| formula | symmetry | method | net magnetization [μB per atom] |
|---|---|---|---|
| V2Fe3Ni3 | Pmmm | r²SCAN | 0.46 |
| Gd3CoAlS7 | P63 | r²SCAN | 0.83 |
| NaVSe2F2 | P21 | r²SCAN | 0.00 |
| rubidium cerium indium bromide RbCeIn2Br6 | R3, No. 146 | r²SCAN+U | 0.10 |
| thallium neptunium oxide TlNp6O18 | P1, No. 1 | r²SCAN+U | 0.04 |
| rubidium manganese protactinium sulfide RbMnPaS3 | Cmcm, No. 63 | r²SCAN+rVV10 | 0.50 |
| cobalt gallium boride Co6GaB2 | Immm, No. 71 | r²SCAN | 0.82 |
| TiV5Cr6 intermetallic | Immm, No. 71 | r²SCAN | 0.45 |
| Ti2VSe4 | C2/m | r²SCAN | 0.00 |
| FeCr2SeS3 | Imm2 | r²SCAN | 0.29 |
| KGdP4O12 | C2/c | r²SCAN | 0.39 |
| cobalt rhodium germanide CoRh4Ge2 | R-3m, No. 166 | r²SCAN | 0.00 |